First-principles data

[B2GP-PLYP-D3(BJ)//ωB97X-D3(BJ)] gaseous Ru(allyl)I(CO)3, name: (allyl)tricarbonyliodoruthenium (remark: not checked against measurements; probably a little low, as the bonds to iodine come out too short): vertical electron affinity (VEA) = 0.23 eV, vertical detachment energy of the rearranged negative ion = 2.76 eV
[HISS] O vacancy with 2 added H atoms near the amorphous HfO₂/amorphous InGaZnO₄ interface, 6.3 Å deep in a-InGaZnO₄, measured from interface 1 (remark: one site in one model; shallow levels aren't counted; the passivant doesn't stay bonded at the defect; a nearby site is lower; a lower state of another sort isn't counted; includes a wider rearrangement of the stack): energetically favored charge state with the Fermi level at the top of the valence band of amorphous InGaZnO₄ = 4 e, equilibrium defect charge in the n-type limit, E_F = E_C of amorphous InGaZnO₄ = 2 e
[harmonic transition-state theory on r2SCAN+rVV10//rev-vdW-DF2] MoF* → Mo* + F* on C-precovered Mo(110) (8.9 C/nm²), supercell area of 1.12 nm² (remark: the same calculation in rev-vdW-DF2 missed its lab check on clean surfaces' barriers; the surface itself rearranges; the layer rearranges into a lower form than its reference; the layer has a lower arrangement that the search missed; the barrier may be too high, as the path starts above the reactants' lowest state; the layer rearranges into a higher form than its reference, and a lower one may exist; may include a further rebuilding of the surface; the barrier may be too low, as DFT didn't follow the whole path): log10 of the reverse rate constant in s⁻¹ at 300 °C, per site at unit coverages = 1.0
[rev-vdW-DF2] CH₃N(CH)CH₃(ads) on Ru(0001) (remark: some starts fell apart, so it may be short-lived): smallest bond length between C of the adsorbate and Ru of the surface = 2.09 Å, smallest bond length between N of the adsorbate and Ru of the surface = 2.18 Å, C–N bond distance in the adsorbate = 1.48 Å
[scalar-relativistic r2SCAN] Si + Sn system (two neutral atoms in free space), lowest state identified, atoms colliding head-on, vs. initial relative kinetic energy (remark: not checked against measurements): distance of closest approach r_0 at E = 1 eV = 1.841 Å, distance of closest approach r_0 at E = 3 eV = 1.745 Å, distance of closest approach r_0 at E = 10 eV = 1.550 Å, distance of closest approach r_0 at E = 30 eV = 1.306 Å, distance of closest approach r_0 at E = 100 eV = 1.021 Å, distance of closest approach r_0 at E = 300 eV = 0.791 Å
[HSE06 ΔSCF on r2SCAN+rVV10 geometries] gaseous (diisopropylamino)silane (SiH3(NiPr2)), Si atom (bonded to 3 H and N), molecule in vacuo: binding energy E_b of the silicon 2p3/2 level with respect to the vacuum level on a scale anchored to one measured peak = 106.44 eV, Si 2p3/2 BE shift from Si with 4 bonded H neighbors in SiH₄ vapor = -0.66 eV
[HSE06] an O vacancy near the interface of HfO2 on Si(001), 2.7 Å into the amorphous HfO2 from interface 1, the upper (001) face of Si against HfO2, at a site bonded to 3 Hf (remark: one site in one model): net spin moment, q = +1 = 1 μ_B, R_min(Hf-Hf) across the vacancy (charge +1) = 3.64 Å, Hirshfeld spin population of the most spin-polarized atom, Hf, charge state +1 = 0.37 μ_B
[r2SCAN+rVV10//rev-vdW-DF2] Co(CO)₃* → Co(CO)₂* + CO* on Co(0001) (remark: the same calculation in rev-vdW-DF2 missed its lab check; a ligand is bound by another atom than usual; the program warned about an electronic state): forward barrier E_a,fwd, referenced to the adsorbed reactant = 0.31 eV
[r2SCAN] wurtzite AlN alloyed with Li and Ta at 12.5% and 12.5% of the cation sites, respectively, unstressed single-domain crystal, disorder represented by a single Al₃₆Li₆Ta₆N₄₈ quasirandom cell (remark: not checked against measurements; the gap is narrow, which makes responses unsure): elastic modulus C11 = 305 GPa, elastic modulus C12 = 136 GPa, elastic modulus C13 = 107 GPa, elastic modulus C33 = 204 GPa, elastic modulus C44 = 105 GPa
[rev-vdW-DF2] diamond(111) with each topmost C atom bonded to one H atom, band of the antisymmetric deformation of CH3 bonded to Si (6 modes per cell) at the reacting site after the step C-H* + SiMe3(NMe2) → C-SiMe3* + HNMe2, 0.9 nm² surface cell (remark: not checked against measurements; the product may have lower forms): integrated IR absorption intensity per cell, polarised along the surface normal = 5.1 km/mol
[r2SCAN+rVV10 on rescaled r2SCAN geometries] rhodium aluminide (RhAl) (Pm3̄m), bound N–vacancy pair, with the vacancy on the Rh site,, 4 Al and 1 Rh around the nitrogen atom (remark: not checked against measurements): E_b of interstitial N to the vacancy (no ZPE, E_b > 0 for attraction) = 2.45 eV, N–vacancy binding energy (relative to interstitial N, positive for attraction, with r2SCAN ZPE correction) = 2.45 eV
[PBE0-D3(BJ)/SMD//B3LYP-D4] aqueous GeH(OH)₂-SiH₃ + OH⁻ reaction (Ge–Si cleavage, SiGe cluster model), plus 3 explicit H2O, etchant conc. 1 M, proceeding associatively (remark: this method missed its lab check; ωB97M-V's barriers for Ge and SiGe are far above those from measured etch rates): maximum Gibbs energy rise from the reactants or any minimum to a later transition state at 25 °C = 80.2 kJ mol⁻¹, lg(k/s⁻¹) per bond from Eyring theory at 25 °C and c(etchant) = 1 mol/L = -1.3
[r2SCAN ΔSCF on r2SCAN+rVV10 geometries] clean m-ZrO₂(1̄11), surface Zr atom (bonded to 6 O, and to N of the adsorbate; 0.9 Å below the adsorbate-free surface's top heavy atom; one of 3 alike) beside reacted Zr(NMe2)4 (split into C6H18N3Zr (on O and Zr) and C2H6N (on Zr)), adsorbed at an areal density of 0.75/nm² (remark: its lab check passed, but had no case like this; other products may be lower; less sure for a transition metal in a compound): Zr 3d5/2 binding energy shift relative to the substrate peak = -0.17 eV, initial-state part of BE(Zr 3d5/2) − BE(substrate Zr 3d5/2) = -0.12 eV, final-state (screening) contribution to the Zr 3d5/2 binding energy shift from the substrate line = -0.05 eV
[B2GP-PLYP-D3(BJ)//ωB97X-D3(BJ)] the gas-phase dissociative ionization e⁻ + acnac → CH3C(O)CHC(CH3)N + CH3⁺ + 2 e⁻, parent molecule: the neutral radical of the 4-methylamino-3-penten-2-onato ligand (remark: not checked against measurements; spin-contaminated): thermochemical onset at 0 K = 12.75 eV
[LAK ΔSCF on r2SCAN geometries] amorphous InZnO_x (In/Zn = 1/1), O atom (neighbours In at 2.06 Å (which has 5 O), In at 2.14 Å (5 O), In at 2.19 Å (6 O); 3.16 Å from the defect) at an O vacancy (charge 0; the missing O was bonded to 3 In and 1 Zn; nearest metals In at 2.0 Å, In at 2.4 Å, Zn at 2.6 Å, In at 2.8 Å and Zn at 3.4 Å) (remark: not checked against measurements; a learned potential made the glass): E_B(O 1s) − ⟨E_B(O 1s, defect-free film)⟩ = -0.46 eV
[r2SCAN on r2SCAN+rVV10 geometries] am-HfO₂ with a surface OH concentration of 6.7 per nm², I atom (bonded to Hf; accepting an H bond from O; one of 3 alike) of intact adsorbed HfI4, adsorbed at an areal density of 0.84/nm² (remark: one small patch, and a learned potential made the glass): ground-state Bader charge of I = -0.61 e, Bader charge on I in the core-hole state, including the charge of the hole = 0.08 e, extra electrons in the adsorbate's Bader volumes with the core hole relative to the ground state (overestimate of charge transfer) = 0.15, range (max − min) of I 3d5/2 shifts over like atoms in the initial-state approximation = 0.26 eV